{"compound": "the reaction SiICH3* → CH3* + SiI* on Si-terminated HfSi(210) (axes b < c < a)", "method": "r2SCAN+rVV10//rev-vdW-DF2", "remark": "the same calculation in rev-vdW-DF2 missed its lab check", "forward activation barrier from the adsorbed reactant [eV]": 1.50}
{"compound": "Hf(HF)(NH)F3* fragmentation step giving Hf(NH)F3* + HF* on a HfN(100) slab with an Hf/N mixed termination", "method": "RPBE//rev-vdW-DF2", "remark": "freeing the products takes more than this barrier; a reactant or product has no intact minimum", "forward activation barrier from the adsorbed reactant [eV]": 0.21}
{"compound": "reaction Ta(HN(CH3)2)(N(CH3)2)4(NH2)* → Ta(N(CH3)2)4(NH2)* + HN(CH3)2* on N-terminated ε-TaN(10-11)", "method": "RPBE//rev-vdW-DF2", "forward activation barrier from the adsorbed reactant [eV]": 0.12}
{"compound": "the reaction CH2CNCCH* → CHCN* + CH2C* on Co/Si-terminated CoSi2(110)", "method": "RPBE//rev-vdW-DF2", "remark": "the barrier may be far too high, as the path may not begin at the reactant's lowest pose", "forward activation barrier from the adsorbed reactant [eV]": 1.25, "Ea,app (from the gas-phase reactant) [eV]": -1.35}